First-principles data

* N2Te3O [Cc]: SOGGA11 (remark: doubtful: it includes the strain energy of another functional's geometry) ΔHf 0.7 eV atom⁻¹
* Ti3W [Immm]: PET-OMat-S (machine-learned potential) ΔHf 0.0 eV atom⁻¹
* V2NbCu3 [P4/mmm]: r²SCAN ΔHf 0.1 eV atom⁻¹
* Pd2BiTe3 [P-3m1]: r²SCAN ΔHf -0.3 eV atom⁻¹
* ordered Mg0.625Hg0.375 [Cmmm]: PBEsol ΔHf -0.3 eV atom⁻¹ [experimental value: Mg5Hg3 (P63/mcm): formation enthalpy -217 kJ/mol (298 K, Knudsen effusion mass spectrometry)]
* HfRh6Au2 [Immm]: r²SCAN ΔHf -0.3 eV atom⁻¹
* Au2SbSe [R-3m]: HSE06 ΔHf 0.0 eV atom⁻¹
* Ta2W3TiC6 [P4mm]: SG4 ΔHf -0.3 eV atom⁻¹
* LaCoPb [P4/nmm]: TM (remark: doubtful) ΔHf -0.3 eV atom⁻¹
* Mn7Pb [Fm-3m]: LDA (remark: doubtful: it includes the strain energy of another functional's geometry) ΔHf 1.2 eV atom⁻¹
* Au2SiSe3 [Cc]: PET-OMat-S+D3(BJ) (machine-learned potential) ΔHf -0.1 eV atom⁻¹
* CoRu7 [Fm-3m]: r2SCAN+rVV10 ΔHf 0.2 eV atom⁻¹